{"compound": "SrRuF6", "space_group": "C2", "method": "r²SCAN", "rms displacement along one axis at 0 K (Sr) [Å]": 0.042, "rms displacement along one axis at 0 K (Ru) [Å]": 0.038, "rms displacement along one axis at 0 K (F) [Å]": 0.071}
{"compound": "CdInSbSe", "space_group": "R3m", "method": "r2SCAN+rVV10", "rms displacement along one axis at 0 K (Cd) [Å]": 0.048, "rms displacement along one axis at 0 K (In) [Å]": 0.045, "rms displacement along one axis at 0 K (Sb) [Å]": 0.042, "rms displacement along one axis at 0 K (Se) [Å]": 0.046}
{"compound": "Cu₂ZnIn₂S₅", "space_group": "No. 8", "method": "r²SCAN", "rms displacement along one axis at 0 K (Cu) [Å]": 0.055, "rms displacement along one axis at 0 K (Zn) [Å]": 0.049, "rms displacement along one axis at 0 K (In) [Å]": 0.041, "rms displacement along one axis at 0 K (S) [Å]": 0.051}
{"compound": "KPtIO₆", "space_group": "No. 149", "method": "r²SCAN", "rms displacement along one axis at 0 K (K) [Å]": 0.061, "rms displacement along one axis at 0 K (Pt) [Å]": 0.028, "rms displacement along one axis at 0 K (I) [Å]": 0.030, "rms displacement along one axis at 0 K (O) [Å]": 0.056}
{"compound": "AgAlP₂S₆", "space_group": "No. 5", "method": "r2SCAN+rVV10", "rms displacement along one axis at 0 K (Ag) [Å]": 0.058, "rms displacement along one axis at 0 K (Al) [Å]": 0.056, "rms displacement along one axis at 0 K (P) [Å]": 0.046, "rms displacement along one axis at 0 K (S) [Å]": 0.053}
{"compound": "Ba2InGaS5", "space_group": "Cmc21", "method": "r2SCAN+rVV10", "rms displacement along one axis at 0 K (Ba) [Å]": 0.040, "rms displacement along one axis at 0 K (In) [Å]": 0.042, "rms displacement along one axis at 0 K (Ga) [Å]": 0.045, "rms displacement along one axis at 0 K (S) [Å]": 0.055}
{"compound": "SrZrSi₂O₇", "space_group": "No. 5", "method": "r²SCAN", "rms displacement along one axis at 0 K (Sr) [Å]": 0.043, "rms displacement along one axis at 0 K (Zr) [Å]": 0.032, "rms displacement along one axis at 0 K (Si) [Å]": 0.040, "rms displacement along one axis at 0 K (O) [Å]": 0.057}
{"compound": "Mn₃PdO₈", "space_group": "No. 166", "method": "r2SCAN+U+rVV10", "rms displacement along one axis at 0 K (Mn) [Å]": 0.036, "rms displacement along one axis at 0 K (Pd) [Å]": 0.030, "rms displacement along one axis at 0 K (O) [Å]": 0.051}
{"compound": "silicon diselenide", "space_group": "No. 122", "method": "r2SCAN+rVV10", "rms displacement along one axis at 0 K (Si) [Å]": 0.049, "rms displacement along one axis at 0 K (Se) [Å]": 0.046}
{"compound": "Mn₄P₆ON₁₂", "space_group": "No. 217", "method": "r²SCAN", "rms displacement along one axis at 0 K (Mn) [Å]": 0.044, "rms displacement along one axis at 0 K (P) [Å]": 0.037, "rms displacement along one axis at 0 K (O) [Å]": 0.056, "rms displacement along one axis at 0 K (N) [Å]": 0.051}
{"compound": "MgNiW₂O₈", "space_group": "No. 1", "method": "r2SCAN+U", "rms displacement along one axis at 0 K (Mg) [Å]": 0.050, "rms displacement along one axis at 0 K (Ni) [Å]": 0.040, "rms displacement along one axis at 0 K (W) [Å]": 0.027, "rms displacement along one axis at 0 K (O) [Å]": 0.054}
{"compound": "K₃Fe₂O₄", "space_group": "No. 43", "method": "r2SCAN+U", "rms displacement along one axis at 0 K (K) [Å]": 0.060, "rms displacement along one axis at 0 K (Fe) [Å]": 0.043, "rms displacement along one axis at 0 K (O) [Å]": 0.064}
{"compound": "Cu₂MgSiSeS₃", "space_group": "No. 8", "method": "r²SCAN", "rms displacement along one axis at 0 K (Cu) [Å]": 0.053, "rms displacement along one axis at 0 K (Mg) [Å]": 0.062, "rms displacement along one axis at 0 K (Si) [Å]": 0.048, "rms displacement along one axis at 0 K (Se) [Å]": 0.042, "rms displacement along one axis at 0 K (S) [Å]": 0.050}
{"compound": "beta-B2O3", "space_group": "Cmc21", "method": "r²SCAN", "rms displacement along one axis at 0 K (B) [Å]": 0.048, "rms displacement along one axis at 0 K (O) [Å]": 0.047}
{"compound": "BeGeAs2", "space_group": "I-42d", "method": "r²SCAN", "rms displacement along one axis at 0 K (Be) [Å]": 0.066, "rms displacement along one axis at 0 K (Ge) [Å]": 0.039, "rms displacement along one axis at 0 K (As) [Å]": 0.039}
{"compound": "Cu₂CdSiSe₂S₂", "space_group": "No. 5", "method": "r²SCAN", "rms displacement along one axis at 0 K (Cu) [Å]": 0.054, "rms displacement along one axis at 0 K (Cd) [Å]": 0.046, "rms displacement along one axis at 0 K (Si) [Å]": 0.048, "rms displacement along one axis at 0 K (Se) [Å]": 0.042, "rms displacement along one axis at 0 K (S) [Å]": 0.050}